1. tetragonal intermetallic MnRh₂Al₃ in #123: DFT (PBEsol) magnetization M 0.28 Bohr magnetons per atom